DFT results

(001)-oriented polar orthorhombic Hf₀.₅Zr₀.₅O₂ (space group Pca2_1) between short-circuited (110)-oriented molybdenum electrodes, 8 cation planes thick, ordered alloy, bcc Mo strained to fit the film, single domain, polarization counted from cubic fluorite, with In in place of all the outermost cations and 1/2 O removed for each outermost cation at its top interface, polarized toward the top interface, at the interface that the polarization points away from by r2SCAN+rVV10 (remark: not checked against measurements; an interface reacted) → N_contacts/A for O(film)–Mo(electrode) 18.9 per nm², shortest distance from a film oxygen atom to an electrode molybdenum atom 2.06 Å, interatomic distance averaged over O(film)···Mo(electrode) contacts 2.18 Å, N_contacts/A for Hf(film)–Mo(electrode) 12.6 per nm², shortest distance from a film hafnium atom to an electrode molybdenum atom 2.95 Å, interatomic distance averaged over Hf(film)···Mo(electrode) contacts 3.42 Å